DFT results

| Formula | Space group | Method | Formation energy [eV/atom] |
|---|---|---|---|
| C$_{14}$N$_{2}$H$_{6}$SeO | P1 | r²SCAN+D4 | 0.0 |